| Formula | System | Method | Remark | Result |
|---|---|---|---|---|
| Ru(0001) with O adatoms occupying 25% of the hcp hollow sites in a (2×2) array | reaction [C6H6N]H* + Ru(EtCp)2 → [C6H6N]Ru(EtCp)* + EtCpH (Ru(EtCp)2 = bis(ethylcyclopentadienyl)ruthenium) at a full inhibitor layer of aniline (bound by aniline → C6H6N* + ½ H2; 4.0 per nm²), less one molecule per cell,, 1.76 nm² surface unit cell, gas-phase pressure of 10 Pa | transition-state theory on optB88-vdW//r2SCAN+rVV10 | not checked against measurements; with estimated vibrations | log10 of the rate constant of the reaction from the adsorbed state in s⁻¹ (250 °C) -6.6 |
| clean Co(0001) | dicarbonyl(cyclopentadienyl)cobalt adsorbed on a full inhibitor layer of acetylacetone (enol) (bound by Hacac → C5H7O2* + ½ H2; 2.7 per nm²), cell footprint 1.47 nm² | transition-state theory on optB88-vdW//r2SCAN+rVV10 | not checked against measurements; with estimated vibrations | Arrhenius activation energy of molecular desorption (250 °C) 0.54 eV; log10 of the rate constant of molecular desorption in s⁻¹ (150 °C) 10.7; log10 of the rate constant of molecular desorption in s⁻¹ (250 °C) 11.9; log10 of the rate constant of molecular desorption in s⁻¹ (350 °C) 12.8 |
| bare (100) face of TiN | reaction [C3H5O]* + Ru(tmm)(CO)3 → [C3H5O]Ru(tmm)(CO)2* + CO (Ru(tmm)(CO)3 = tricarbonyl(trimethylenemethane)ruthenium) at a full inhibitor layer of acetone (bound by acetone → C3H5O* + ½ H2; 3.4 per nm²), less one molecule per cell,, 1.78 nm² surface unit cell, gas-phase pressure of 10 Pa | transition-state theory on rev-vdW-DF2//r2SCAN+rVV10 | not checked against measurements; with estimated vibrations | log10 of the net rate per site in s⁻¹, ignoring competing reactions (150 °C) -11.8; log10 of the net rate per site in s⁻¹, ignoring competing reactions (250 °C) -10.1; log10 of the net rate per site in s⁻¹, ignoring competing reactions (350 °C) -8.9 |
| amorphous MoO3 with 4.1 OH per nm² (a model of molybdenum's native oxide) | reaction O-H* + Ru(tmm)(CO)3 → O-Ru(CO)3(tmm·H)* (Ru(tmm)(CO)3 = tricarbonyl(trimethylenemethane)ruthenium) at a full inhibitor layer of butylphosphonic acid (bound by BuPO3H2 + OH* → PC4H10O3* + H2O; 3.4 per nm²), less one molecule per cell,, 1.46 nm² cell | optB88-vdW//r2SCAN+rVV10 | not checked against measurements; from a constrained structure, not a true saddle; one patch of a glass that a learned potential made; the reference layer relaxed to a lower form | transition-state energy (relative to the separated reactants) 0.71 eV; shift of the transition-state energy by the inhibitor (inhibited less uninhibited surface, each at its best site) 0.71 eV |
| a-HfO2 with an OH site density of 6.7 sites/nm² | reaction HfCl4 → HfCl3* + Cl* at a full inhibitor layer of pivalic acid (bound by tBuCOOH + OH* → C5H9O2* + H2O; 3.3 per nm²), cell footprint 1.19 nm² | HSE06-D3(BJ)//r2SCAN+rVV10 | not checked against measurements; a product has no bond to the surface, and might desorb; a surface atom is drawn up, over an unknown barrier; one patch of a glass that a learned potential made | reaction energy (from the separated reactants to the adsorbed products) -0.35 eV |
| clean Cu(111) | reaction [C7H5O2]* + HfCl4 → Cl* + [C7H5O2]HfCl3* at a full inhibitor layer of benzoic acid (bound by PhCOOH → C7H5O2* + ½ H2; 5.4 per nm²), less one molecule per cell,, cell footprint 1.48 nm² | optB88-vdW//r2SCAN+rVV10 | not checked against measurements | reaction energy (from the separated reactants to the adsorbed products) -0.90 eV |
| a-SiO2 with an OH site density of 4.1 sites/nm² | dicarbonyl(methylcyclopentadienyl)(nitrosyl)molybdenum adsorbed on a full inhibitor layer of (dimethylamino)trimethylsilane (bound by SiMe3(NMe2) + H* → SiC3H9* + C2H7N; 2.8 per nm²), less one molecule per cell,, cell footprint 1.45 nm² | r2SCAN+rVV10 | not checked against measurements; one patch of a glass that a learned potential made; the slab has a lower form | molecular adsorption energy (negative if bound) -0.72 eV |
| H/Si0.5Ge0.5(100)-(2×1) (two H per dimer, one on each atom) | reaction Si-H* + MoOCl4 → Si-(MoOCl4·H)*, cell footprint 1.22 nm² | optB88-vdW//r2SCAN+rVV10 | not checked against measurements; one random arrangement of the alloy | reaction energy (from the separated reactants to the adsorbed products) -0.62 eV |